## trigonal Ba2SrCaTa2O9 (P-3m1)
r2SCAN+D3(BJ) results
remark: doubtful: the cell and its end members may not have kept one structure
alloy formation enthalpy from the P-3m1 parent compounds Ba3CaTa2O9 and Sr3CaTa2O9: -4.711 meV per atom